Simulation summary

Te3As4 (#166), -2.4% biaxial strain in the (0001) plane by HSE06+D3(BJ) → calculated VBM–CBM gap 0.00 eV
MnZnF4 (#15) by DFT-HSE06 → calculated VBM–CBM gap 4.10 eV
ordered Mo0.5W0.5Te2 (#187) by PET-OMAD-S (machine-learned potential) (remark: doubtful: it includes the strain energy of another functional's geometry) → formation energy per atom -0.15 eV atom⁻¹
Cs2SI2Br4 (#139) by PET-MAD-S 1.6 (machine-learned potential) → compression modulus 11 GPa
BaYMn4P4 (#123) by SevenNet-l3i5 (machine-learned potential) → V/N 16.5 Å3/atom
ordered HfWS0.5Se3.5 (#156) by rev-vdW-DF2 → formation energy per atom -0.83 eV atom⁻¹
Sr2CuWO6 (I4/m), +0.75% biaxial strain in the (100) plane by optB88-vdW → mean density of states in a window of roughly ±0.2 eV centred on E_F 0.298 states/eV per atom
BaEu2Cu6Al3 (C2/m), +3.6% biaxial strain in the (010) plane, other dimensions held by DFT-PBEsol → mean nearest-neighbour distance 2.619 Å, shortest Cu–neighbor distance in the first coordination shell 2.485 Å, maximum distance from Cu to its first-shell neighbors 2.710 Å